Calculated properties

| compound | symmetry | system | functional | calculated band gap [eV] | measured |
|---|---|---|---|---|---|
| 14H-SiC | P3m1 | +1.5% biaxial strain in the (10-10) plane | HSE06@PBE | 2.54 | unstrained SiC (4H, P63mc): band gap 3.23 eV (approximate) |
| AlInO3 | - | two-dimensional (2D) nanosheet, on the lattice of GaAlO3 | HSEsol | 2.12 | - |
| zinc-blende InAs | - | -1% biaxial strain in the (001) plane | DFT (LDA) | 0.00 | unstrained InAs (zinc blende, F-43m): band gap 0.36 eV |
| RuTiO3 | R3c, no. 161 | - | r²SCANh | 1.26 | - |